Calculated properties

crystal; symmetry; system; functional; remark; separation of the iridium–oxygen neighbours most extended by the load at 12.5% applied tensile strain [angstrom]
iridium oxide; P4₂/mnm; rutile-type structure, in tension along [001], other stresses relaxed; r2SCAN; run without spin, though a magnetic state lies lower at the highest stress; 2.112